According to rev-vdW-DF2, the band of the C-H stretch of CH2 bonded to C and N (the lower in wavenumber of 2 such; one mode per cell) at the reacting site after the step O-H* + Hf(NEtMe)4 → O-Hf(NEtMe)3* + HNEtMe on OH/H-terminated Si(100)-(2×1) (one of each per dimer, all OH on the same side of the dimer row) (1.2 nm² cell) (remark: the product may have lower forms) has a ν̃_harm of 2847 cm^-1.